With HSE06, we obtain for CsFeMoO$_{5}$ in P2$_{1}$ a magnetic moment of 0.00 μB per atom.

Calculations on PdHfO4 in Cmmm with r²SCAN yield a calculated band gap of 0.57 eV.

Calculations on NaLi$_{5}$S$_{3}$ in Imm2 with AFQMC on cohesion (with the RPA's size correction) yield a cohesive energy by AFQMC of 3.51 eV per atom and a share of the cohesive energy that comes from correlation of 30 %.

With r2SCAN+rVV10, we obtain for LaAlSiS$_{5}$ in P2$_{1}$2$_{1}$2$_{1}$ a volume of 21.3 Å³ per atom.

With r2SCAN+U, we obtain for LuFe$_{2}$O$_{4}$ in P2/m a shear modulus of 58 GPa and a Young's modulus of 157 GPa.

Calculations on BeZnP$_{2}$ in Pca2$_{1}$ with r²SCAN yield a density of 3.49 g/cm³, an energy above competing phases of 114 meV/atom and a cohesive energy of 3.23 eV/atom.

With r²SCAN, we obtain for a (001)-oriented surface of TiMo$_{2}$Mn$_{2}$Ru$_{4}$Zn$_{2}$Sb in I4/mmm a work function of 4.07 eV.

With r²SCAN, we obtain for HfVZn$_{2}$ in R3m (no spin) a volume of 15.3 Å³ per atom.

With r²SCAN, we obtain for Sc$_{3}$MgH$_{6}$ in R-3m a density of 2.62 g/cm³, an energy above competing phases of 52 meV/atom, a cohesive energy of 3.40 eV/atom and a states at Fermi level of 0.21 per eV per atom.

Calculations on NaLi$_{3}$Sr$_{2}$S$_{4}$ in P3m1 with HSE06 yield a calculated least direct gap of 4.54 eV.

With r²SCAN, we obtain for a (100)-oriented surface of Li$_{5}$MgNi$_{2}$ScIrO$_{10}$ in C2 (remark: perhaps lowered by a distortion) a surface energy of 1.72 J/m².

With HSE06 with spin-orbit coupling, we obtain for Cd4TlBiAs4 in P2/m a band gap by HSE06 with spin-orbit coupling of 0.00 eV and an inversion energy by HSE06 (negative if inverted) of -0.59 eV.